DFT results

Task: estimate the HSE06 hybrid DFT result for Sn-site Li (Li_{Sn}) in Ag2SnTiS4 (Pmn21, No. 31) (1/4 substitution).
Answer: theoretical occupied-unoccupied gap 0.000 eV

Q: What does GW (G₀W₀@r2SCAN) give for a neutral vacancy on the Cl sublattice (V_{Cl}) (site 1 of 3) in cesium tetrachloroaluminate (CsAlCl4) (Pnma, No. 62) (calculated in a cell of 24 atoms)?
A: The theoretical occupied-unoccupied gap is 4.149 eV.

Q: What does DFT (PBEsol) give for a neutral vacancy on the S sublattice (V_{S}) (next to 6 Sn) in SnPbS2 (Pmmm, No. 47) (calculated in a cell of 24 atoms)?
A: The theoretical occupied-unoccupied gap is 0.000 eV.

Q: What does r2SCAN meta-GGA give for a neutral In vacancy (next to 1 N) in In5NAs4 (I-4) (30-atom cell)?
A: The theoretical occupied-unoccupied gap is 0.000 eV.

Task: estimate the HSE06 hybrid DFT result for Ba-site Cs (Cs_{Ba}) in BaW2O6 (C2/m, No. 12) (1/4 substitution).
Answer: theoretical occupied-unoccupied gap 0.000 eV

Q: What does HISS give for Na substituting for V in Mg3V2O8 (Cmce) (1 in 4)?
A: The theoretical occupied-unoccupied gap is 3.270 eV, the total spin moment ms of the cell is 4 Bohr magnetons and the maximum local spin moment is 0.844 Bohr magnetons.

Q: What does DFT-LDA give for As-site N (N_{As}) (site 6 of 6) in In2Ga2PAs3 (Pm, No. 6) (1/12 substitution)?
A: The theoretical occupied-unoccupied gap is 0.000 eV.

Task: estimate the HSE06+D3(BJ) result for a neutral interstitial Cu atom (Cu_{i}) in iodine (I) (P2/c, No. 13) (calculated in a cell of 32 atoms) (remark: doubtful: the run may have ended in a false, metastable or unconverged electronic or spin state).
Answer: theoretical occupied-unoccupied gap 0.000 eV

Task: estimate the vdW-DF-C09 result for a neutral O interstitial in CsRb2IrO4 (I-4m2) (32-atom cell).
Answer: theoretical occupied-unoccupied gap 0.083 eV

Q: What does optPBE-vdW give for stannite-type CZTSe?
A: The theoretical occupied-unoccupied gap is 0.000 eV.

Q: What does DSH give for Br-site S (S_{Br}) in Rb2CuAuCl2Br4 (I4/mmm, No. 139) (1/12 substitution) (remark: doubtful)?
A: The theoretical occupied-unoccupied gap is 0.000 eV.

Task: estimate the r2SCAN+D3(BJ)-ATM result for In4GaBAs6 (P1, No. 1).
Answer: theoretical occupied-unoccupied gap 0.000 eV

Task: estimate the PBE0 result for W-site Mn (Mn_{W}) in calcium tungstate (CaWO4) (C2/c, No. 15) (1/4 substitution).
Answer: theoretical occupied-unoccupied gap 2.964 eV, total spin moment ms of the cell 1 Bohr magnetons and maximum local spin moment 0.961 Bohr magnetons

Task: estimate the r2SCAN meta-GGA result for a neutral vacancy on the Hg sublattice (V_{Hg}) (site 4 of 4) in Hg2Zn2SeTe3 (Pm, No. 6) (calculated in a cell of 32 atoms).
Answer: theoretical occupied-unoccupied gap 0.000 eV

Task: estimate the DFT-LDA result for Zn-site Rh (Rh_{Zn}) (site 2 of 3) in 6H-zinc sulfide (P63mc, No. 186) (1/18 substitution).
Answer: theoretical occupied-unoccupied gap 0.066 eV

Q: What does rev-vdW-DF2 give for Te-site Sb (Sb_{Te}) (site 2 of 5) in Pb5Cd2Se2Te5 (Cm, No. 8) (1/15 substitution)?
A: The theoretical occupied-unoccupied gap is 0.000 eV.